DFT results

We ran ωB97M-V/C-PCM//B3LYP-D4 on Si–N bond scission in aqueous Si(OH)3-N(CH3)2, a molecular model of SiCN, by H2O with the aid of H3PO4 (3 further explicit waters, etchant at 1 mol/L, associative path) (remark: this method missed its lab check; the change with temperature is unreliable; ωB97M-V's Si-N barriers are far below those from measured etch rates) and found that its log10 of the Eyring rate constant per bond (s⁻¹) at 80 °C and 1 M etchant is 7.3 and its log10 of the Eyring rate constant per bond (s⁻¹) at 160 °C and 1 M etchant is 8.3.

We ran PBE0-D3(BJ)//ωB97X-D3(BJ) on the gas-phase dissociative electron attachment e⁻ + HfCp2Me2 → HfCpMe2 + Cp⁻ (remark: not checked against measurements) and found that its 0 K thermochemical limit for the reaction is 2.63 eV.

We ran r2SCAN+rVV10 on HfCl4 adsorbed on Mo(110), with half a layer of O in threefold hollows (2×1) (1.12 nm² cell) and found that its μ_cell(after adsorption) − μ_cell(before adsorption), positive for the positive end outward is -0.30 e Å, its adsorption-induced change in work function, ΔW is 0.48 eV, its zero-point energy correction to the adsorption energy is 0.02 eV and its harmonic entropy change of adsorption, ΔS_ads(250 °C, 1 bar) is -170 J/(mol K).

We ran r2SCAN ΔSCF on r2SCAN+rVV10 geometries on an N atom (bonded to 2 C and Zr, and to Mg of the surface; one of 3 alike) of intact adsorbed Zr(NEtMe)4 on bare MgO(100) (coverage 0.71 per nm²) (remark: not checked against measurements) and found that its ΔBE(N 1s) vs. N bonded to 2 C and Zr in Zr(NEtMe)4(g) is -0.33 eV, its initial-state part of the N 1s shift (relative to N bonded to 2 C and Zr in gaseous Zr(NEtMe)4) is 0.46 eV and its final-state (screening) part of the N 1s shift (relative to N bonded to 2 C and Zr in gaseous Zr(NEtMe)4) is -0.79 eV.

We ran rev-vdW-DF2//r2SCAN+rVV10 on the reaction MoO2Cl* → MoO2* + Cl* (further dissociation; following MoO2Cl2 → MoO2Cl* + Cl*; the grafted Mo is bonded to one N and one Ti of the surface) on bare TiN(100) surface (1.16 nm² cell) (remark: not checked against measurements; other bonds change too) and found that its activation energy is 1.13 eV and its activation energy for the back reaction is 0.20 eV.

When the gas-phase dissociative electron attachment e⁻ + GeMe(NMe2) → GeMe⁻ + NMe2 is calculated with CCSD(T)//ωB97X-D3(BJ) (remark: not checked against measurements), the 0 K thermochemical limit for the reaction is 2.57 eV.

We ran r2SCAN+rVV10 on one CH4 molecule in amorphous SiN:H containing 20 at.% hydrogen (modeled as Si44N62H26) (at one cell's bottleneck, in a ring of 6 Si and 6 N atoms, centred 1.77 Å from the nearest atom of the undisturbed glass, closest contact H to H 1.62 Å, at the transition state) (remark: the glass is a bond-switching model) and found that its largest harmonic wavenumber of the guest species with the host immobilized is 3340 cm^-1, its 2nd highest harmonic frequency from the guest-only partial Hessian is 3240 cm^-1, its 3rd highest harmonic frequency of the guest (host atoms fixed) is 3210 cm^-1, its 4th highest harmonic normal-mode frequency of the gas species with the glass network fixed is 3080 cm^-1, its 5th highest harmonic normal-mode frequency of the gas species with the glass network fixed is 1580 cm^-1 and its 6th highest harmonic normal-mode frequency of the gas species with the glass network fixed is 1530 cm^-1.

When polar orthorhombic (Pca21) HfO2 with Sn on 3.12% of the cation sites (stress-free, one quasi-random Hf31SnO64 cell, single domain, axis 1 the long one and 3 along the polarization as counted from fluorite) is calculated with DFT (r2SCAN) (remark: not checked against measurements), the piezoelectric charge constant d33 is -1.9 pm/V, the piezoelectric charge constant d31 is -4.7 pm/V, the piezoelectric charge constant d32 is -1.6 pm/V, the piezoelectric charge constant d15 is -4.0 pm/V, the piezoelectric charge constant d24 is 6.0 pm/V and the effective piezoelectric coefficient d33,f of a clamped film along c is -3.53 pm/V.

When an N atom (bonded to 2 C and Hf; one of 2 alike) of intact adsorbed HfCp(NMe2)3 on 0.25 ML O(hcp)/Ru(0001)-(2×2) (coverage 0.99 per nm²) is calculated with r2SCAN on r2SCAN+rVV10 geometries (remark: the hole is probably overscreened in this small cell), the Bader charge of N with the core hole (hole charge included) is -1.18 e and the increase in the adsorbate's Bader electron population with the core hole (an overestimate of the charge transfer) is 0.59.

We ran ωB97M-V//ωB97X-D3(BJ) on gas-phase elimination of atomic fluorine from HfF(NH2)⁺ yielding Hf(NH2)⁺ (remark: not checked against measurements; spin-contaminated) and found that its dissociation energy (T = 0 K) is 6.09 eV.

When a cluster of 5 Fe atoms on the bare monoclinic HfO2(-111) surface (unreacted with the surface) is calculated with r2SCAN+rVV10 (remark: this method missed its lab check; the flat form isn't level), the energy of the heaped or upright form less the flat-lying form is -0.28 eV.

We ran hybrid DFT (HSE06) on a defect pair of the H interstitial and the O interstitial (H_i–O_i) in β-Si3N4 (charge 0, spin 1/2, about C1 symmetry, nucleus: N with 3 Si at 1.75 to 1.77 Å, 2.16 Å from the atom with the most spin) (remark: this charge is never the stable one) and found that its a_iso(¹⁴N) is 19.8 MHz, its axial part b of the ¹⁴N hyperfine interaction (A∥ = a_iso + 2b) is 17.5 MHz, its ¹⁴N quadrupole coupling constant e²qQ/h is -0.60 MHz, its asymmetry parameter η is 0.18, its Voronoi spin population of the atom is 0.313 electrons and its s contribution to the site's PAW-sphere spin magnetisation is 0.011 electrons.

When the reaction [C6H5N]H* + MoCl5 → [C6H5N]MoCl4* + HCl at a full inhibitor layer of aniline (bound by aniline → C6H6N* + H*; 1.4 per nm²), less one molecule per cell, on dehydrated a-SiO2 (1.4 free OH nm⁻², strained and exposed Si) (1.45 nm² cell, gas at 10 Pa) is calculated with transition-state theory on optB88-vdW//r2SCAN+rVV10 (remark: not checked against measurements; one patch of a glass that a learned potential made; the slab has a lower form; with estimated vibrations), the log10 of the rate constant from the adsorbed state in s⁻¹ at 400 °C is -0.6.

We ran ωB97M-V//ωB97X-D3(BJ) on the gas-phase dissociative electron attachment e⁻ + TiH(NHMe)3 → Ti(NHMe)3 + H⁻ (remark: not checked against measurements) and found that its 0 K thermochemical limit for the reaction is 1.91 eV.

When a 180° ferroelectric domain wall lying in the (11-20) plane of wurtzite BeO (the armchair inversion boundary, at +2% biaxial strain across the polar axis) is calculated with r2SCAN+rVV10 (remark: this method missed its lab check), the domain-wall expansion (wall-normal) is 3 pm.

We ran PBE0-D3(BJ) on gaseous VI and found that its energy of the broken-symmetry triplet relative to the quintet is 84.8 kJ/mol.